Calculated properties

HSE predicts that the (010) facet of potassium hexafluoroarsenate in C2/m, No. 12 (11.5 Å slab) has a mean NN distance of 1.842 Å, a distance between the top and bottom atomic planes of the slab of 10.36 Å and a shortest interatomic distance d_min of 1.720 Å. r²SCAN gives the (11-20) surface of Y2SnN in R-3m (7.0 Å film) a mean NN distance of 2.475 Å, a distance between the top and bottom atomic planes of the slab of 5.717 Å and a shortest interatomic distance d_min of 2.237 Å. HSE gives the (110) surface of KAgC2 in P4/mmm (14.9 Å film) a mean NN distance of 1.899 Å, a distance between the top and bottom atomic planes of the slab of 12.24 Å and a shortest interatomic distance d_min of 1.236 Å. HSE gives the (100) facet of melilite-type Ba2CuGe2O7 (12.7 Å slab) a mean NN distance of 1.872 Å, a distance between the top and bottom atomic planes of the slab of 11.16 Å and a shortest interatomic distance d_min of 1.664 Å.